r2SCAN+U gives Cl2 Co2 O1 (No. 70) a formation energy with respect to competing phases of 93 meV/atom.
r2SCAN+rVV10 predicts that Cl2 S9 Zr5 (No. 12) has a formation energy with respect to competing phases of 40 meV/atom.